Simulation summary

1. AgCu2Al3O6 (C2/m), -1.5% biaxial strain in the (001) plane: GGA-PBE harmonic mean of the directional hole effective masses 1.366 m_e